Computed values

Task: estimate the r2SCAN result for Sn4Ga2In2Sr5Ba (C2, #5).
Answer: mean distance from Ba to its 7 nearest neighbours 3.540 Å and mean distance from Sr to its 7 nearest neighbours 3.536 Å